orthorhombic CoPt2Cu3 (Cmcm, No. 63) by SOGGA => DOS within ~0.4 eV of EF 0.886 states/eV per atom, near-EF spin polarization -42.91 %, maximum site-projected spin moment 1.445 μB, mixing energy relative to CoCu and PtCu in the P63/mmc structure 20.78 meV atom⁻¹
rhombohedral Sn3Ge2SiN8 (R3m, No. 160), pressurized to 1.5 GPa by r²SCAN (remark: without LO-TO splitting) => highest phonon wavenumber at q = 0 (without LO–TO splitting) 812 cm-1